Calculated properties

At the LDA level, VWGe4 in C2/m shows a calculated band gap E$_g$ of 0.00 eV.
At the r2SCAN+SOC level, Ru$_2$C in Pnnm, no. 58 shows a calculated band gap E$_g$ of 0.00 eV.
At the OFR2 level, Sr$_2$AuGe in Amm2, no. 38 shows a calculated band gap E$_g$ of 0.00 eV.
According to HSE06, La$_2$PdCu in P4/mmm, no. 123 has a calculated band gap E$_g$ of 0.00 eV.